G0W0 with spin-orbit coupling predicts that Cd$_3$HgSe$_8$ [R-3] has a calculated band gap of 1.1 eV.